DFT results

compound  symmetry  case  method  remark  E_vac − E_CBM [eV]  observed
zircon (ZrSiO4)  -  (110) surface, thickness t = 9.4 Å  PBE0@PBE  -  2.34  -
WMoTe4  Pmma  2D form, 3-layer slab  r²SCAN  -  3.85  -
Al2GaP2As  P3m1  (11-20) surface, 5.9 Å film  PBE0@PBE  -  4.49  -
Cd2SSe(010)  Pmc2_1  thickness t = 14.6 Å  GGA-PBEsol  -  4.64  -
Cs2CaZnBr6(110)  Fm-3m  thickness t = 15.7 Å  DFT-LDA  -  4.18  -
rhombohedral WS2  -  2D form, 1-layer  GGA-PBE  -  3.59  -
HgZnS2  P3m1  (11-20) surface, 5.9 Å film  GGA-PBEsol  -  4.16  -
Ga6Se5S  -  arsenic dopant on a selenium site (site 5 of 5) in a sheet, 1-in-15 replacement  r²SCAN  doubtful  5.45  -
thortveitite-type Lu2Si2O7(110)  -  thickness t = 15.8 Å  r²SCAN  -  2.14  -
InGaS3(11-20)  R3c  thickness t = 6.4 Å  GGA-PBEsol  -  5.07  -
Si2GeSn  P3m1  (11-20) surface, 8.1 Å film, hydrogen-capped  GGA-PBEsol  -  3.43  -
PbF4  I4/mmm  2D form, 2-layer slab  PBE0@PBE  -  7.67  -
AlInO3(11-20)  R3c  thickness t = 10.3 Å  HSE06@PBE  -  4.48  -
BaPbH6(11-20)  R-3m  thickness t = 10.9 Å  PBE+D3(BJ)  -  4.38  -
alpha-Ge(110)  -  H-terminated 8.0 Å slab  GGA-PBE  -  3.69  -
HfZrO4  -  thin (001)-oriented layer, ~8 Å slab cut parallel to {101} of the tetragonal parent structure, with Se occupying the outermost O sites  DFT-LDA  -  5.20  -
Ta2O5(110)  Cmmm  thickness t = 14.9 Å  HSE06@PBE  -  3.55  Ta2O5 (phase not stated): electron affinity 3.2 eV
AlBNP(11-20)  P3m1  thickness t = 6.3 Å  GGA-PBEsol  -  3.48  -
Ga3Al2As4Sb(010)  Imm2  thickness t = 6.2 Å  r²SCAN  -  4.81  -
Ga3Se2S  Cm  2D form, 2-layer slab  PBE+D3(BJ)  -  3.96  -
Ga2PSb(11-20)  R3m  thickness t = 4.1 Å  PBE+D4  -  3.75  -
PbSiCTe  R3m  sheet, 1 layer  RPBE  doubtful  3.68  -
AlNbO4  Pbcn  (010) surface, 16.9 Å film  revPBE  -  3.90  -
galena (PbS)  -  (001) surface, thickness t = 11.8 Å  r²SCAN  -  2.88  PbS (Fm-3m): electron affinity 4.6 eV (300 K)
Li2CaSiO4(100)  I-42m  thickness t = 5.0 Å  GGA-PBEsol  -  3.09  -
SbPO4(010)  P2_1/m  thickness t = 18.2 Å  GGA-PBE  -  3.12  -
ZnTiO2Cl2  Pmm2  sheet, 1 layer  PBE+D3(BJ)  doubtful  5.27  -
Al2CO(100)  Ima2  thickness t = 7.9 Å  HSE  -  4.23  -
TiSiO4(100)  Pmn2_1  thickness t = 8.5 Å  GGA-PBE  -  4.02  -
PbBr2  Cmce  sheet, 4 layers  r²SCAN  -  4.17  -
Al3N2As  -  thin (100)-oriented layer, film thickness ~10 Å, plane indexed on the ordered lattice  GGA-PBE  -  3.80  -
monoclinic GeAs  C2/m  sheet, 2 layers  HSE06@PBE  -  3.61  -